According to PBEsol on HSE06 geometries, Be on Al's site next to Ca on Al's site in wurtzite AlN (P63mc) (charge -1, spin 1/2, about C1 symmetry, nucleus: N with 4 Al at 1.86 to 1.90 Å, 2.82 Å from the atom with the most spin) has an isotropic ¹⁴N hyperfine coupling a of 1.29 MHz, an axial ¹⁴N hyperfine coupling b (A∥ = a + 2b) of 1.97 MHz, a quadrupole coupling eQVzz/h of ¹⁴N of -0.19 MHz and a net spin on the atom (in its Voronoi cell) of 0.035 electrons.
At the r²SCAN level, an O atom (bonded to 3 In and 1 Zn; 3.99 Å from the defect) at interstitial H (charge -1; as a hydroxyl; nearest metals Zn at 2.6 Å, Zn at 2.6 Å, In at 2.7 Å, In at 2.7 Å and Zn at 3.0 Å) in amorphous oxide of In and Zn in the atomic ratio 1:1 (remark: not checked against measurements; a learned potential made the glass; it may ionize in a larger cell; metals trap two of the electrons, and in HSE06 such forms are almost never as stable as charge +1; includes a lasting rearrangement of the glass; without the cell's charged background, about 0.2 eV higher per unit of positive charge; with the core hole its sign may differ) shows an initial-state O 1s binding-energy shift (relative to its element's mean in the defect-free film) of 0.46 eV and an initial-state O 1s binding-energy shift (relative to the same atom without the defect) of 0.03 eV.
According to rev-vdW-DF2//r2SCAN+rVV10, the removal of one surface atom as NbO2(g) on O-adsorbed Nb(110) (θ = 13.0 O/nm², initially adsorbate-free surface) (0.92 nm² cell) (remark: not checked against measurements; an upper bound) has a removal energy (at the easiest site found, with any ligands taken from the surface) of 7.51 eV.
At the rev-vdW-DF2 level, an ordered monolayer of the phosphonic acid C11H26NO3P (R-PO(OH)2 → RPO3H* + ½ H2, R = 11-aminoundecyl) on clean Ni(111) (3.85 molecules per nm², 1 per cell) (remark: this kind of calculation missed its lab check; such tilts were far too large) shows a tilt of the tails from the surface normal of 47 degrees.
According to r2SCAN+rVV10, As_Mo in free-standing monolayer 2H-MoS2 (remark: a lower bound, as the guest's own compounds aren't counted; not checked against measurements) has a formation energy when neutral (Mo-rich, with As from solid As) of 5.79 eV and a formation energy when neutral (S-rich, with As from solid As) of 3.02 eV.
According to rev-vdW-DF2, interstitial phosphorus just below the Si/Ti-terminated (210) surface of TiSi (axes b < c < a, 1.0 P atoms/nm², most stable site up to 2.15 Å deep) (remark: this method missed its lab check on pure metals; metastable, as a structure with a displaced host atom lies over 1 eV lower) has an absorption energy (P taken from gaseous PH3 minus 3/2 H2, negative if exothermic) of 1.60 eV and an energy relative to P on the surface of 2.70 eV.
According to r2SCAN molecular dynamics, a recoiling Si atom in Si2N2O (sinoite structure, axes c < b < a, bonded to 3 N and 1 O, 200-atom cell at 0 K, kicked along [0.15 0.22 -1], 48° from pointing at a bonded neighbour, on a line that passes 0.8 Å from the N atom 3.1 Å ahead, one trajectory after a recoil of 61.6 eV) has a kinetic energy of the struck atom (at 3.29 fs) of 54.64 eV, a kinetic energy of the struck atom (at 4.98 fs) of 49.29 eV, a kinetic energy of the struck atom (at 7.36 fs) of 42.63 eV, a kinetic energy of the struck atom (at 11.28 fs) of 22.02 eV, a kinetic energy of the struck atom (at 16.14 fs) of 3.15 eV and a kinetic energy of the struck atom (at 24.57 fs) of 1.48 eV.
At the BEEF-vdW on rev-vdW-DF2 geometries level, an ordered monolayer of the silanetriol C11H26O3Si (O-H* + R-Si(OH)3 → O-Si(OH)2R* + H2O, R = undecyl) on hexagonal 4H-SiC(0001) with one OH per top-layer Si (4.88 molecules per nm², 2 per cell) (remark: this kind of calculation missed its lab check; on the hexagonally stacked one of this polytype's two terraces; such changes were mostly too negative; the silanes aren't cross-linked; the uncoated slab has two close forms, which differ in work function) shows a change in work function on coating (the step in the vacuum level, with no band bending) of 0.64 eV.
According to LAK on r2SCAN geometries, a Zn atom (bonded to 4 O; 3.33 Å from the defect) at an O vacancy (charge +2; the missing O was bonded to 2 In and 2 Zn; nearest metals Zn at 2.2 Å, Zn at 2.2 Å, Ga at 2.7 Å, In at 2.8 Å and In at 2.9 Å) in amorphous multicomponent oxide with In, Ga and Zn cations in a mole ratio of 1:1:4 (remark: such values missed their lab check; a learned potential made the glass) has a quadrupole coupling C_Q of ⁶⁷Zn of 25.6 MHz.
According to r²SCAN, S substituting for Cu at the coincidence interface of Al-terminated θ-CuAl2(001) with TiN(001) (one solute atom per 0.72 nm², matched at 1:4 surface cells, rotated by 0°, TiN strained by 0.3% and 0.3%) (remark: not checked against measurements; an idealized interface, with no sites tried inside the TiN; the solute relaxes over 1 Å off that site) has a segregation energy from its most stable form, off the lattice sites beside an empty Cu site, in bulk CuAl2 (negative if bound) (most stable site) of -0.70 eV.
According to RPBE ΔSCF on r2SCAN+rVV10 geometries, an N atom (in C2H5N; bonded to 2 C, and to Cu of the surface) of the adsorbed product of the step NMe2* → MeN=CH2* + H* (earlier: NMe2 is adsorbed alone) on bare Cu(111) (coverage 1.14 per nm²) (remark: not checked against measurements; the product may have lower forms) has a core-level N 1s binding-energy shift (relative to N bonded to H and 2 C in gaseous HNMe2, after adding the adsorbate-free surface's work function) of -1.23 eV.
At the r2SCAN with HSE06 band edges level, a Sn_Si center in ZrSiO4 (zirconium silicate) (I41/amd) (with the pure elements as reservoirs) (remark: not converged with the cell's size; not checked against measurements) shows a formation energy with Fermi level in mid gap of 6.22 eV and a most stable charge with Fermi level in mid gap of 0.00 e.
At the r2SCAN-D4/SMD//B3LYP-D4 level, the aqueous cleavage of the Ga-O bond of Ga(OH)2(H2O)-OZn(OH)(H2O)2 (a cluster model of an oxide of In, Ga, Zn or Sn, such as IGZO or ITO) by H2O2 (keeping its O-O bond) (3 further explicit waters, etchant at 1 mol/L, a path on which the metal first binds the new group) (remark: this method missed its lab check; the metal has fewer neighbors than in many solids, so may react far more easily than its film; the metal may hold too few waters; ωB97M-V's barriers on metals are below measured ones; forms with a further bridge, which can be much lower, were left out) shows a Gibbs energy barrier at 25 °C (largest rise from the reactants or any minimum reached first) of 36.7 kJ/mol and a log10 of the Eyring rate per bond in s⁻¹ (25 °C, 1 mol/L of etchant) of 6.4.
According to r2SCAN with semicore states, an O atom (bonded to 1 In, 1 Ga and 1 Zn at 1.83 to 2.09 Å) in amorphous multicomponent oxide with In, Ga and Zn cations in a mole ratio of 5:1:6 (defect-free, quenched sample 5) (remark: such values missed their lab check; a learned potential made the glass) has a quadrupole coupling C_Q of ¹⁷O of 4.70 MHz.
According to r²SCAN, the O_As-As_Ga complex in ZB gallium arsenide (charge -1, atom: Ga with 1 O at 1.89 Å and 3 As at 2.44 to 2.56 Å, 1.9 Å from the defect) has a Bader charge of Ga (ground state) of 0.96 e and a change in the Bader charge of Ga (from the perfect crystal) of 0.29 e.
According to DD-PBE0 on HSE06 geometries, the H_i-Al_Zr complex in ordered Hf0.5Zr0.5O2 (Pc) (polar orthorhombic phase, Hf and Zr in alternate (001) planes, charge -1, spin 1/2, about C1 symmetry, nucleus: Hf with 7 O at 2.06 to 2.24 Å, 3.45 Å from the atom with the most spin) (remark: this charge is never the stable one) has a net spin on the atom (in its Voronoi cell) of 0.015 electrons.
According to RPBE//r2SCAN+rVV10, the reaction I* + H* → HI(g) (recombinative desorption) at facing atoms of two dimer rows (Ge-I and Sn-H) on otherwise unpassivated Ge(001)-(2×1) (2.56 nm² cell) (remark: not checked against measurements) has a reaction energy (to the separated products) of 0.85 eV.
At the r2SCAN on r2SCAN+rVV10 geometries level, the reaction W-O + H2S → W-SH + H-O of one molecule with one W-O bond in WO3 glass (at one 1.94 Å bond picked for a low transition state, with the attacked W bonded to 5 O, and the leaving O to 2 W at an angle of 105° to the bond) (remark: barely checked against measurements; a learned potential made the glass; other bonds change too; its cells are open ones, with large voids; probably about 0.2 eV too low, to judge by coupled cluster on molecules; the search is unsure in glasses with a metal; the attacked bond doesn't fully break; counted from a lower form of the glass) shows a transition-state energy (relative to the free gas and the empty glass) of 0.04 eV.
According to rev-vdW-DF2, the surface reaction HCHO_ads → CH2_ads + O_ads on Ru(0001) with 5.9 × 10¹⁴ cm⁻² of preadsorbed Cl (1.02 nm² cell) (remark: this method missed its lab check on clean surfaces' barriers; any barrier to entering the layer is left out) has an energy of the transition state relative to the gas-phase reactant of 0.11 eV.
At the CCSD(T)//ωB97X-D3(BJ) level, gas-phase WCl4(NH2) fragmentation yielding WCl4 and NH2 (remark: not checked against measurements) shows a bond dissociation energy at 0 K of 3.15 eV.
According to LAK on r2SCAN geometries, a Ga atom (bonded to 5 O at 1.91 to 2.00 Å) in amorphous multicomponent oxide with In, Ga and Zn cations in a mole ratio of 1:2:1 (defect-free, quenched sample 8) (remark: such values missed their lab check; a learned potential made the glass) has a quadrupole coupling C_Q of ⁷¹Ga of 22.6 MHz.
According to r²SCAN, a Cu_Si substitutional defect at the Σ5 (210)[001] symmetric tilt GB in NiSi2 (fluorite) (substituting on the most open Si site, one solute atom per 1.30 nm²) (remark: not checked against measurements; the solute relaxes over 1 Å off that site) has a segregation energy from a substitutional site in bulk NiSi2 (negative if bound) of 0.54 eV.
According to r2SCAN+rVV10, one H2 molecule interacting with a free-standing graphene sheet with a naphthalene-shaped ten-atom vacancy whose 8 edge atoms are each bonded to one H atom (in its physisorption well) has a H-H bond length in the molecule of 0.744 Å, a largest displacement of an atom of the sheet of 0.08 Å and a net spin moment of 0.00 μB.
According to optB86b-vdW on r2SCAN geometries, Bi migration by the vacancy mechanism in NiSi (Pnma) (on Si's site, paired with a vacancy of Si, axes b < a < c) (remark: not checked against measurements) has a solute-vacancy binding energy (positive if they attract) of 0.66 eV.
According to ωB97X-D3(BJ), the pre-reaction complex for the gas-phase abstraction reaction Nb(CH3O)5 + NH2 → Nb(CH3O)4(HCHO) + NH3 (doublet) has a C-H distance (bond that the reaction breaks) of 1.11 Å, a C-H Mayer bond order (bond that the reaction breaks) of 0.97, a N-H distance (bond that the reaction forms) of 3.00 Å and a N-H Mayer bond order (bond that the reaction forms) of 0.00.
According to CCSD(T)//ωB97X-D3(BJ), the gas-phase oxidative addition RhCl(PF3) + SiHCl3 → RhH(SiCl3)Cl(PF3) (remark: the same calculation in ωB97M-V missed its lab check on transition metals' reaction enthalpies) has a reaction enthalpy at 298 K of -201.2 kJ/mol.
At the HSE06 (partly with r2SCAN force constants) + T-matrix and Boltzmann transport level, K substituting for Zn in zinc oxide (ZnO) (-1 charge state, 1 × 10²⁰ defects per cm³, excluding scattering by free carriers, isotropic average) (remark: the same calculation in r2SCAN missed its lab check on dopants that give free carriers; the defect's scattering is probably a little low) shows a lattice thermal conductivity at 300 K (free paths limited by boundaries to 20 nm) of 9.19 W/(m K), a lattice thermal conductivity at 300 K (free paths limited by boundaries to 100 nm) of 16.2 W/(m K) and a lattice thermal conductivity at 300 K (free paths limited by boundaries to 1000 nm) of 24.7 W/(m K).
At the PBEsol ΔSCF on r2SCAN+rVV10 geometries level, a C atom (in C5H7O2, which has no bond to the surface; bonded to H and 2 C) of reacted acetylacetone (enol) (split into C5H7O2 (with no bond to the surface) and H (on O)) on hydroxylated MgO(111), with 13.1 bridging OH per nm² (coverage 1.09 per nm²) (remark: not checked against measurements; other products may be lower) shows a core-level C 1s binding-energy shift (relative to C bonded to H and 2 C in gaseous Hacac) of -2.69 eV.
According to r2SCAN+rVV10//rev-vdW-DF2, NbCp adsorbed on Si-terminated NbSi2(10-12) precovered with 15.6 Si per nm² (1.53 nm² cell) (remark: the same calculation in rev-vdW-DF2 missed its lab check on clean surfaces; the layer is metastable) has a formation energy (against Nb(s), CH4(g) and H2(g)) of 3.98 eV and a change in adsorption energy from the clean surface (positive if weaker) of 0.27 eV.
At the RPBE level, vacant O site near the boundary between non-crystalline Hf0.5Zr0.5O2 and non-crystalline SiO2 (1.2 Å into the amorphous Hf0.5Zr0.5O2 from interface 1, total charge 0, reaction: the O vacancy + H2 → 2 H on its cations) (remark: one path at one site in one model; the H2 is bound to the site; the start differs between HSE06 and r2SCAN; not checked against measurements) shows a forward barrier of 0.17 eV and a reaction energy (final less initial state) of -1.57 eV.
According to transition-state theory on HSE06-D3(BJ)//r2SCAN+rVV10, the reaction O-Sb(OEt)2* + H2S → O-Sb(OEt)(SH)* + EtOH (co-reactant's ligand exchange; following O-H* + Sb(OEt)3 → O-Sb(OEt)2* + EtOH; the grafted Sb is bonded to one O of the surface) on α-cristobalite SiO2(101) terminated by 4.9 non-geminal single silanol groups per nm² (1.63 nm² cell) (remark: r2SCAN+rVV10 missed its lab check on barriers) has a log10 of the rate of crossing the barrier in s⁻¹ (from the gas at 1 Torr, per free site, 100 °C) of 1.3, a log10 of the rate of crossing the barrier in s⁻¹ (from the gas at 1 Torr, per free site, 200 °C) of 1.3, a log10 of the rate of crossing the barrier in s⁻¹ (from the gas at 1 Torr, per free site, 300 °C) of 1.4, a log10 of the rate of crossing the barrier in s⁻¹ (from the gas at 1 Torr, per free site, 400 °C) of 1.4, a log10 of the rate constant of crossing the barrier in s⁻¹ (from the adsorbed state, 100 °C) of 5.8 and a log10 of the rate constant of crossing the barrier in s⁻¹ (from the adsorbed state, 200 °C) of 6.9.
According to CCSD(T)//ωB97X-D3(BJ), the electron-impact fragmentation of HfCl4(CO) gas into the anion HfCl4⁻ and the cation CO⁺ (remark: not checked against measurements) has a thermochemical threshold energy at 0 K of 13.08 eV.